RPBE on r2SCAN geometries predicts that Hf migration by the vacancy mechanism in IrAl (space group Pm-3m) (on Al's site, paired with a vacancy of Al) (remark: not checked against measurements) has a vacancy–solute binding energy, positive for attraction of 0.12 eV.
r²SCAN gives vacancy-mediated migration of zirconium in cubic scandium trialuminide (space group Pm-3m) (initial configuration Zr on Al site plus V(Al), ground-state pair has Zr shifted to the Sc site) (remark: not checked against measurements; the host rearranges differently round the pair and the lone vacancy) a vacancy–solute binding energy, positive for attraction of 0.61 eV.
optB86b-vdW on r2SCAN geometries predicts that Co migration by the vacancy mechanism in Ru2Al3 (space group I4/mmm) (on Ru's site, paired with a vacancy of Ru) (remark: not checked against measurements) has a vacancy–solute binding energy, positive for attraction of 0.11 eV.
r²SCAN gives vacancy-mediated migration of tungsten in cubic AlOs (space group Pm-3m) (occupying the Al lattice site, associated with a missing Al atom) (remark: not checked against measurements; in the lowest pair an atom of Os has filled the Al vacancy and left its own site empty) a vacancy–solute binding energy, positive for attraction of -0.02 eV.